Calculated properties

According to r2SCAN, an O atom (bonded to 2 Ga and 1 Zn; 2.61 Å from the defect) at an O vacancy (charge +2; the missing O was bonded to 2 Ga and 1 Zn; nearest metals Ga at 2.0 Å, Zn at 2.5 Å, Zn at 3.1 Å, Ga at 3.2 Å and Zn at 3.4 Å) in amorphous In-Ga-Zn oxide (In:Ga:Zn = 1:3:6) (remark: such values missed their lab check; a learned potential made the glass; includes a lasting rearrangement of the glass) has a C_Q (e²qQ/h) of ¹⁷O of 4.99 MHz and an asymmetry parameter of the nuclear quadrupole interaction of 0.41.